DFT results

isolated slab with 6 metal-atom layers built from bulk antipolar Pbca HfO₂ in the (100) orientation, indexed on a 10.0 × 5.2 × 5.0 Å cell, with 2 NH3 taken up on each face per 26 Å² cell / one-shot HSE06 on r²SCAN+rVV10 orbitals and geometries (remark: not checked against measurements; sensitive to the arrangement of H; the k-mesh can miss a band edge) / electron affinity (from the bulk band edge, mean of both faces): -0.79 eV